First-principles data

Task: estimate the r2SCAN+rVV10 result for a (001) slab of Tl$_{2}$ReCl$_{2}$Br$_{4}$ (C2/m) (11.8 Å film) (remark: not the ground state).
Answer: E$_{surf}$ 0.2 J m-2

Q: What does MS1 give for the (100) surface of GaAl2PSb2 (Imm2) (8.4 Å film) (remark: doubtful: it includes the strain energy of another functional's geometry)?
A: The E$_{surf}$ is 0.6 J m-2.

Task: estimate the HSE06 result for a (110) slab of intermetallic Sr$_{5}$CaZn$_{4}$ (P4/mmm) (5.4 Å film) (remark: doubtful: it includes the strain energy of another functional's geometry).
Answer: E$_{surf}$ 0.5 J m-2

Q: What does HSE06 give for a (11$\bar{2}$0) slab of intermetallic Au$_{2}$InSn (R3m) (4.0 Å film) (remark: doubtful: it includes the strain energy of another functional's geometry)?
A: The E$_{surf}$ is 0.6 J m-2.

Task: estimate the HSE06 result for a (100) slab of intermetallic NiTi (Pnma) (10.2 Å film) (remark: doubtful: it includes the strain energy of another functional's geometry).
Answer: E$_{surf}$ 2.3 J m-2

Task: estimate the LDA result for a (111) slab of intermetallic Cu$_{3}$Sn (Pm$\bar{3}$m) (4.4 Å film) (remark: doubtful: it includes the strain energy of another functional's geometry).
Answer: E$_{surf}$ 1.1 J m-2

Task: estimate the r2SCAN result for a (010) slab of vanadium selenide (V$_{3}$Se$_{4}$) (C2/m) (5.0 Å film) (remark: not the ground state; doubtful: this method may have relaxed the cell to another structure than the given one).
Answer: E$_{surf}$ 0.8 J m-2

Q: What does PBEsol give for a (11$\bar{2}$0) slab of Sc$_{4}$InGeC$_{2}$ (P$\bar{6}$m2) (8.2 Å film)?
A: The E$_{surf}$ is 1.5 J m-2.

Q: What does r2SCAN give for a (100) slab of cesium rubidium manganese oxide (Cs$_{2}$RbMnO$_{4}$) (Imm2) (15.7 Å film)?
A: The E$_{surf}$ is 0.4 J m-2.

Task: estimate the r2SCAN result for the (010) surface of BaCuBiSe3 (P21/m) (6.2 Å film).
Answer: E$_{surf}$ 0.5 J m-2

Task: estimate the rigid-ion Morse (force field) result for a (311) slab of antifluorite lithium oxide (5.5 Å film).
Answer: E$_{surf}$ 1.4 J m-2

Q: What does SOGGA give for a (001) slab of intermetallic Ag$_{4}$Cu (Cmcm) (8.0 Å film) (remark: doubtful: it includes the strain energy of another functional's geometry)?
A: The E$_{surf}$ is 1.2 J m-2.